Calculated properties

PBEsol on HSE06 geometries run on boron nitride (BN) (space group #216), B on the N site (B_{N}), charge -1, spin 1/2, about C3v symmetry, nucleus: B with 4 B at 1.60 to 1.73 Å, part of the defect and with the most spin finished: ¹¹B Fermi contact term A_iso = 15.7 MHz, dipolar hyperfine coupling T of ¹¹B (A∥ = a_iso + 2T) = 29.6 MHz, nuclear quadrupole coupling constant of ¹¹B = 3.45 MHz, Voronoi spin population of the atom = 0.330 electrons